At the GFN1-xTB (tight binding) level, AgI (Fm-3m) (remark: doubtful) shows a directionally averaged hole effective mass (harmonic mean) of 0.378 m_e.

At the GGA-PBEsol level, SrAl2SnO6 (No. 121) (under 6 GPa) shows a directionally averaged hole effective mass (harmonic mean) of 1.153 m_e.

At the rev-vdW-DF2 level, Zn3GeO4 (No. 160) (under biaxial strain of +0.5% in the (0001) plane) (remark: doubtful: the gap is so narrow that the bands may be inverted) shows a directionally averaged hole effective mass (harmonic mean) of 3.211 m_e.

At the GGA-PBE level, BaSrHf2O6 (No. 225) (remark: doubtful) shows a directionally averaged hole effective mass (harmonic mean) of 1.239 m_e.

At the GFN1-xTB (tight binding) level, zincblende GeC (under biaxial strain of +1% in the (001) plane) shows a directionally averaged hole effective mass (harmonic mean) of 0.491 m_e, an E_strained − E_unstrained of 2.203 meV per atom and an average of the two in-plane principal stresses (tension taken as positive) of 2.806 GPa.

At the GGA-PBE level, MgGaAlO4 (Imma) (+1% biaxial strain in the (001) plane) shows a directionally averaged hole effective mass (harmonic mean) of 1.652 m_e, an E_strained − E_unstrained of 1.234 meV per atom and an average of the two in-plane principal stresses (tension taken as positive) of 2.083 GPa.

According to GGA-PBE, Zn2Ge2AsP3 (No. 5) (under 3 GPa) has a directionally averaged hole effective mass (harmonic mean) of 0.180 m_e.

According to rev-vdW-DF2, Ge4STe3 (No. 6) (under biaxial strain of +4.5% in the (010) plane) (remark: doubtful: the gap is so narrow that the bands may be inverted) has a directionally averaged hole effective mass (harmonic mean) of 0.186 m_e.

According to GGA-PBEsol, Y2ZrSiO7 (Cm) (remark: doubtful) has a directionally averaged hole effective mass (harmonic mean) of 4.950 m_e.

According to r²SCAN, ScInN2 (No. 31) (under uniaxial strain of +2.4% in the [001] direction) (remark: doubtful) has a directionally averaged hole effective mass (harmonic mean) of 1.018 m_e.

At the GGA-PBE level, hexagonal La2O3 (remark: doubtful) shows a directionally averaged hole effective mass (harmonic mean) of 2.056 m_e.

According to RPBE, HfSnSi2O8 (No. 3) (remark: doubtful) has a directionally averaged hole effective mass (harmonic mean) of 2.546 m_e.

According to LDA, Zn3InScO6 (No. 160) has a directionally averaged hole effective mass (harmonic mean) of 1.341 m_e.

According to LDA, ScPbSe2I (No. 119) has a directionally averaged hole effective mass (harmonic mean) of 2.252 m_e.

According to LDA (VWN), AuI (No. 138) has a directionally averaged hole effective mass (harmonic mean) of 0.464 m_e.

At the GGA-PBEsol level, HfTi3O8 (No. 8) (under biaxial strain of -3.6% in the (001) plane) (remark: doubtful) shows a directionally averaged hole effective mass (harmonic mean) of 3.485 m_e and an E_strained − E_unstrained of 36.16 meV per atom.

According to optB86b-vdW, zincblende SiGe (under uniaxial strain of -2% in the [111] direction) has a directionally averaged hole effective mass (harmonic mean) of 0.152 m_e, an E_strained − E_unstrained of 4.425 meV per atom and an axial stress under uniaxial loading (tensile positive) of -3.254 GPa.

At the GGA-PBE level, AgAuF4 (No. 140) shows a directionally averaged hole effective mass (harmonic mean) of 3.226 m_e.

According to PBE+D2, Mo2S3Se (No. 156) (under uniaxial strain of -1% in the [0001] direction) has a directionally averaged hole effective mass (harmonic mean) of 0.731 m_e.

According to AM05, Cs2Ba2Cl5Br (Cmmm) (remark: doubtful) has a directionally averaged hole effective mass (harmonic mean) of 2.574 m_e.

According to GGA-PBEsol, InAsOF5 (No. 12) (remark: doubtful) has a directionally averaged hole effective mass (harmonic mean) of 4.375 m_e.

According to GLLB-SC, ZrCl4 (P2/c) (at 1.5 GPa) (remark: doubtful) has a directionally averaged hole effective mass (harmonic mean) of 1.579 m_e.

At the AM05 level, Ba3SrTa2O9 (No. 164) (under biaxial strain of -2% in the (11-20) plane) shows a directionally averaged hole effective mass (harmonic mean) of 1.587 m_e, an E_strained − E_unstrained of 7.185 meV per atom and an average of the two in-plane principal stresses (tension taken as positive) of -3.894 GPa.

According to GGA-PBE, SiGeO4 (No. 4) (under biaxial strain of +1.5% in the (001) plane) (remark: doubtful) has a directionally averaged hole effective mass (harmonic mean) of 3.138 m_e.